First-principles data

Formula, Symmetry, Case, Method, Remark, Electron work function [eV]
Nb2YB6, -, "slab cut parallel to the (10-10) plane, t_film ≈ 14 Å, surface ∥ parent {11-20}_hex", HISS, -, 5.30
tetragonal InZn2La2 (100), P4/mbm, d_slab = 7.2 Å, r2SCAN, -, 2.65
Rh2Cr, -, "slab cut parallel to the (010) plane, t_film ≈ 14 Å, surface ∥ parent {10-10}_hex", vdW-DF3-opt2, -, 5.29
MgIr2Sn2, P-3m1, "(0001) surface, 10.8 Å film", TM, -, 4.58
orthorhombic Ir2ZrSi (001), Cmcm, d_slab = 6.9 Å, r2SCAN, -, 4.57
Ag4PdMg5, -, "slab cut parallel to the (101) plane, film thickness ~13 Å, {510}-oriented with respect to the parent cubic axes, Cu in place of the outermost Ag", HSE06, -, 3.71
CoPtNi2, I-4m2, "(100) surface, 5.4 Å film", HISS, "doubtful: the cells may be in different spin or electronic states, so their differences needn't come from the stated change", 4.50
CsCl-type AlY (110), -, d_slab = 7.6 Å, PBEsol, -, 3.72
Ru2MnTa3, -, "slab cut parallel to the (110) plane, film thickness ~9 Å", HSE06, -, 4.76
Ag5Al2, R-3m, "(0001) surface, 15.8 Å film", optB88-vdW, doubtful, 4.76
tetragonal Sn2Au2Ba (100), P4/nmm, d_slab = 9.5 Å, LDA, -, 3.63
Ga6Se5S, -, "Bi substitutional on Se (site 4 of 5) in a sheet, substituted fraction x = 1/15", EV93, doubtful, 5.20
trigonal Bi2NiAu (10-10), P-3m1, d_slab = 15.0 Å, r2SCAN, -, 4.19
tetragonal AuPd2Hf (110), P4/mmm, d_slab = 12.1 Å, TM, -, 4.65
V3W, Cmcm, "(001) surface, 6.4 Å film", PBEsol, -, 4.94
rhombohedral PtCo3Rh (11-20), R3m, d_slab = 7.8 Å, r2SCAN+rVV10, -, 4.69
monoclinic Sn2AuPd8 (100), C2/m, d_slab = 13.3 Å, LDA, -, 4.72
hexagonal RuNbGe (11-20), P-6m2, d_slab = 8.5 Å, HSE12, -, 4.44
monoclinic Zr3C2O (010), C2/m, d_slab = 14.7 Å, PBEsol, -, 2.78
In3Ti4, -, "slab cut parallel to the (0001) plane, ~12 Å thick ({0001} of the parent hexagonal lattice), outermost In replaced by Ga", PBEsol, -, 4.12
Fe2Co, I4/mmm, "(110) surface, 5.9 Å film", PBEsol, -, 4.96
CaBe2Ge2-type Ni2CeAs2 (100), -, d_slab = 6.3 Å, HSE06, -, 4.10
tetragonal Ag4PdCa5 (110), P4/mmm, d_slab = 7.6 Å, r2SCAN, -, 2.88
orthorhombic TlHg2WF6 (001), Immm, d_slab = 9.7 Å, r2SCAN+SOC, -, 4.15
trigonal Sc3As2S (10-10), P-3m1, d_slab = 13.1 Å, HSE06, -, 3.94
InZnPtZr, -, "slab cut parallel to the (110) plane, ca. 9 Å thick, outermost indium exchanged for tin", HSEsol, doubtful: this k-mesh is coarse for a metal, 4.26
YNiGe2, Cmcm, "(001) surface, 6.2 Å film", HSE06, -, 4.19
ZnAgTi4, -, "slab cut parallel to the (110) plane, ca. 8 Å thick, outermost silver exchanged for copper", HSE06, "doubtful: the cells may be in different spin or electronic states, so their differences needn't come from the stated change", 3.66
orthorhombic FeTiSi (010), Pnma, d_slab = 5.8 Å, HSE06, -, 4.71
trigonal Ni2PdCo (11-20), P3m1, d_slab = 7.7 Å, PBEsol, -, 4.69
orthorhombic In2Ni (010), Fddd, d_slab = 11.7 Å, HSE12, -, 3.98
tetragonal HfCuP2 (101), P4/nmm, d_slab = 9.9 Å, N12, -, 4.74